Compound  Method  Remark  Magnetic moment per atom [μ_B/atom]
γ-nickel(II) orthosilicate  optB86b-vdW  in its own antiferromagnetic order  0.00